Calculated properties

Compound; System; Method; Remark; Result
otherwise H-covered Si(110); band of the Si-H stretch of SiH bonded to Ge and two Si (one mode per cell) at the reacting site before the step GeH3* → GeH* + H2(g) (at two bonded surface atoms (Ge-GeH3 and Ge-H)), 1.3 nm² cell; PBEsol; "not checked against measurements; rough, from few k-points"; infrared intensity (per cell, summed over both in-plane directions) 60 km/mol
amorphous SiO2 surface with 4.1 OH groups per nm²; "band of the symmetric N-C stretch of CH3 bonded to N (mixed with the rock of CH3 bonded to N; one mode per cell) at the reacting site after the step O-H* + SiMe3(NMe2) → O-SiMe2(NMe2)* + CH4, lateral cell size 1.5 nm²"; PBEsol; "not checked against measurements; one small patch, and a learned potential made the glass; the product may have lower forms"; infrared intensity (per cell, field normal to the surface) 7.4 km/mol